Within r2SCAN+rVV10, the band of the C-O stretch of CO bonded to Ru (the higher in wavenumber of 2 such; one mode per cell) at the reacting site after the step Ru(chd)(CO)3 → Ru(chd)(CO)2* + CO (chd = 1,3-cyclohexadiene) on β-Si<sub>3</sub>N<sub>4</sub>(0001) with 6.0 NH<sub>2</sub>/nm² and 6.0 NH/nm² (1.5 nm² cell) (remark: the product may have lower forms) is found to have a mean length of the bonds involved in the stretch of 1.160 Å and a Cartesian interatomic force constant along the bond of 93.7 eV/Å².

The band of the O-H stretch of weakly hydrogen-bonded OH bonded to Si (one mode per cell) at the reacting site before the step O-H* + (O)2MoCl3* → (O)3MoCl2* + HCl (earlier: MoCl5 binds at O-H and loses Cl as HCl, then the grafted group loses Cl as HCl to another O-H) on amorphous SiO<sub>2</sub> surface with 4.1 OH groups per nm² (1.5 nm² cell) was studied in rev-vdW-DF2 (remark: one small patch, and a learned potential made the glass), where its mean length of the bonds involved in the stretch equals 0.975 Å.